Simulation summary

Calculations on the elementary step N2H4(ad) → NH2NH(ad) + H(ad) on acac-modified Rh(211) (ligand density 1.7 nm⁻²) (1.78 nm² cell, acac: acetylacetonate) with optB88-vdW//rev-vdW-DF2 (remark: not checked against measurements) yield a ΔE_rxn (species adsorbed separately) of -0.11 eV.